Simulation summary

When an O atom (neighbours In at 1.99 Å (which has 4 O), In at 2.05 Å (5 O), In at 2.13 Å (6 O); 2.01 Å from the defect) at an O vacancy (charge +2; the missing O was bonded to 3 In; nearest metals In at 2.2 Å, In at 2.3 Å, In at 2.3 Å, In at 3.6 Å and In at 3.6 Å) in indium gallium oxide (amorphous, 3 In per 1 Ga) is calculated with LAK with a full core hole on r2SCAN geometries (remark: such values missed their lab check; a learned potential made the glass), the O K-edge absorption onset shift relative to the same atom without the defect is 0.07 eV and the centre-of-gravity shift of the O K-edge absorption spectrum with respect to the same atom in the defect-free cell is 0.38 eV.

When an O atom (neighbours Zn at 1.96 Å (which has 4 O), In at 2.08 Å (5 O), In at 2.09 Å (6 O); 3.01 Å from the defect) at an O vacancy (charge 0; the missing O was bonded to 1 In and 2 Ga; nearest metals Ga at 1.6 Å, Ga at 1.6 Å, In at 2.7 Å, Ga at 3.2 Å and Zn at 3.3 Å) in amorphous In-Ga-Zn oxide (In:Ga:Zn = 2:1:2) is calculated with r2SCAN with half a core hole (remark: such values missed their lab check; a learned potential made the glass), the O K-edge absorption onset shift relative to the same atom without the defect is -0.18 eV and the centre-of-gravity shift of the O K-edge absorption spectrum with respect to the same atom in the defect-free cell is 0.17 eV.

When an O atom (neighbours Ga at 1.85 Å (which has 4 O), Ga at 1.86 Å (4 O), In at 2.13 Å (4 O); 2.95 Å from the defect) at an O vacancy (charge 0; the missing O was bonded to 3 In and 1 Ga; nearest metals In at 1.5 Å, In at 2.1 Å, Ga at 2.5 Å, In at 2.8 Å and Ga at 3.5 Å) in InGaZnO4 (amorphous) is calculated with r2SCAN with a full core hole (remark: such values missed their lab check; a learned potential made the glass), the O K-edge absorption onset shift relative to the same atom without the defect is 0.27 eV and the centre-of-gravity shift of the O K-edge absorption spectrum with respect to the same atom in the defect-free cell is 0.21 eV.

When an O atom (of a hydroxyl; neighbours Ga at 1.94 Å (which has 5 O), Zn at 2.03 Å (4 O); H at 0.968 Å; 0.97 Å from the defect) at interstitial H (charge +1; as a hydroxyl; nearest metals Ga at 2.5 Å, Zn at 2.5 Å, Zn at 2.6 Å, Zn at 2.7 Å and In at 2.8 Å) in non-crystalline In–Ga–Zn oxide with [In]:[Ga]:[Zn] = 1:1:4 is calculated with r2SCAN with a full core hole (remark: such values missed their lab check; a learned potential made the glass), the O K-edge absorption onset shift relative to the same atom without the defect is 1.29 eV and the centre-of-gravity shift of the O K-edge absorption spectrum with respect to the same atom in the defect-free cell is 0.76 eV.

We ran r2SCAN with a full core hole on an O atom (neighbours Ga at 1.84 Å (which has 4 O), Zn at 1.94 Å (4 O), In at 2.08 Å (5 O); 3.46 Å from the defect) at an O vacancy (charge +2; the missing O was bonded to 3 In and 1 Zn; nearest metals Zn at 2.1 Å, In at 2.5 Å, In at 2.8 Å, In at 2.9 Å and Zn at 3.2 Å) in non-crystalline In–Ga–Zn oxide with [In]:[Ga]:[Zn] = 5:1:3 (remark: such values missed their lab check; a learned potential made the glass; includes a lasting rearrangement of the glass) and found that its O K-edge absorption onset shift relative to the same atom without the defect is -0.31 eV and its centre-of-gravity shift of the O K-edge absorption spectrum with respect to the same atom in the defect-free cell is 0.21 eV.

When an O atom (of a hydroxyl; neighbours Ga at 1.85 Å (which has 5 O), Ga at 2.04 Å (5 O); H at 0.982 Å; 0.98 Å from the defect) at interstitial H (charge +1; as a hydroxyl; nearest metals Zn at 2.4 Å, Ga at 2.4 Å, Ga at 2.5 Å, Ga at 2.5 Å and Zn at 2.6 Å) in non-crystalline In–Ga–Zn oxide with [In]:[Ga]:[Zn] = 1:3:6 is calculated with r2SCAN with a full core hole (remark: such values missed their lab check; a learned potential made the glass; includes a lasting rearrangement of the glass), the O K-edge absorption onset shift relative to the same atom without the defect is 2.03 eV and the centre-of-gravity shift of the O K-edge absorption spectrum with respect to the same atom in the defect-free cell is 0.91 eV.

When an O atom (of a hydroxyl; neighbours Ga at 2.04 Å (which has 5 O), In at 2.09 Å (6 O); H at 0.982 Å; 0.98 Å from the defect) at interstitial H (charge +1; as a hydroxyl; nearest metals In at 2.7 Å, Ga at 2.7 Å, In at 2.7 Å, Ga at 2.8 Å and In at 2.9 Å) in amorphous In-Ga oxide (In:Ga = 1:1) is calculated with r2SCAN with half a core hole (remark: such values missed their lab check; a learned potential made the glass; includes a lasting rearrangement of the glass), the O K-edge absorption onset shift relative to the same atom without the defect is 1.06 eV and the centre-of-gravity shift of the O K-edge absorption spectrum with respect to the same atom in the defect-free cell is 1.29 eV.

When an O atom (neighbours Zn at 2.02 Å (which has 4 O), Zn at 2.05 Å (4 O), Zn at 2.11 Å (4 O), In at 2.13 Å (5 O); 2.62 Å from the defect) at an O vacancy (charge 0; the missing O was bonded to 2 In, 1 Ga and 1 Zn; nearest metals In at 1.7 Å, Zn at 1.9 Å, In at 2.5 Å, Ga at 2.6 Å and Zn at 3.5 Å) in non-crystalline In–Ga–Zn oxide with [In]:[Ga]:[Zn] = 4:2:3 is calculated with r2SCAN with half a core hole (remark: such values missed their lab check; a learned potential made the glass; it may ionize in a larger cell), the O K-edge absorption onset shift relative to the same atom without the defect is -0.31 eV and the centre-of-gravity shift of the O K-edge absorption spectrum with respect to the same atom in the defect-free cell is -0.39 eV.

We ran LAK with a full core hole on r2SCAN geometries on a hydroxyl's O at interstitial H (charge +1) in non-crystalline In–Ga–Zn oxide with [In]:[Ga]:[Zn] = 3:1:2 (remark: such values missed their lab check; a learned potential made the glass; some sites include a lasting rearrangement of the glass) and found that its O K-edge onset shift relative to the same atom without the defect, averaged over 16 sites is 1.99 eV, its shift of the O K-edge absorption threshold with respect to the same atom in the absence of the defect, minimum across 16 sites is 1.04 eV, its defect-induced shift of the O K-edge XAS onset for the same atom (highest of 16 sites) is 2.61 eV, its SD (1σ) of the shift in O K-edge XANES onset energy over 16 sites is 0.37 eV, its O K-edge XAS onset shift vs. the same atom without the defect (mean of the 6 sites with 2 In and 1 Zn nearest neighbors) is 1.92 eV and its shift of the onset of the O K-edge absorption (relative to the same atom without the defect, mean over the 3 sites where it's bonded to 3 In) is 2.43 eV.

We ran LAK with a full core hole on r2SCAN geometries on an O atom (neighbours Zn at 1.92 Å (which has 4 O), Zn at 2.02 Å (4 O), In at 2.13 Å (6 O), Zn at 2.45 Å (5 O); 2.28 Å from the defect) at an O vacancy (charge 0; the missing O was bonded to 1 In and 3 Zn; nearest metals In at 1.5 Å, Zn at 1.7 Å, Zn at 2.4 Å, Zn at 2.4 Å and In at 3.4 Å) in indium zinc oxide (amorphous, 1 In per 1 Zn) (remark: such values missed their lab check; a learned potential made the glass) and found that its O K-edge absorption onset shift relative to the same atom without the defect is 0.05 eV and its centre-of-gravity shift of the O K-edge absorption spectrum with respect to the same atom in the defect-free cell is -0.23 eV.

When an O atom (of a hydroxyl; neighbours Zn at 2.02 Å (which has 4 O), In at 2.23 Å (6 O), In at 2.50 Å (6 O); H at 0.993 Å; 0.99 Å from the defect) at interstitial H (charge +1; as a hydroxyl; nearest metals Zn at 2.1 Å, Zn at 2.4 Å, In at 2.6 Å, In at 2.7 Å and Zn at 2.7 Å) in indium zinc oxide (amorphous, 1 In per 3 Zn) is calculated with r2SCAN with a full core hole (remark: such values missed their lab check; a learned potential made the glass; includes a lasting rearrangement of the glass), the O K-edge absorption onset shift relative to the same atom without the defect is 1.10 eV and the centre-of-gravity shift of the O K-edge absorption spectrum with respect to the same atom in the defect-free cell is 0.71 eV.

We ran r2SCAN with half a core hole on an O atom (of a hydroxyl; neighbours In at 2.15 Å (which has 6 O), In at 2.19 Å (6 O), In at 2.37 Å (5 O); H at 0.971 Å; 0.97 Å from the defect) at interstitial H (charge +1; as a hydroxyl; nearest metals In at 2.6 Å, In at 2.6 Å, In at 2.7 Å, In at 2.8 Å and Zn at 3.5 Å) in non-crystalline In–Ga–Zn oxide with [In]:[Ga]:[Zn] = 5:1:6 (remark: such values missed their lab check; a learned potential made the glass; includes a lasting rearrangement of the glass) and found that its O K-edge absorption onset shift relative to the same atom without the defect is 2.55 eV and its centre-of-gravity shift of the O K-edge absorption spectrum with respect to the same atom in the defect-free cell is 1.92 eV.